When (0001)-oriented wurtzite Al0.67Sc0.33N between shorted (111)-oriented platinum electrodes (8 cation planes thick, ordered alloy with zigzag chains of the rarer cation, at +2% biaxial strain, fcc Pt strained to fit the film, abrupt single-domain model, at the interface that the polarization points away from) is calculated with r2SCAN+rVV10 (remark: not checked against measurements), the interfacial Al–Pt contact density (Al in the film, Pt in the electrode) is 20.9 per nm², the closest Al(film)···Pt(electrode) contact is 2.99 Å and the mean contact distance d(Al_film–Pt_electrode) is 3.02 Å.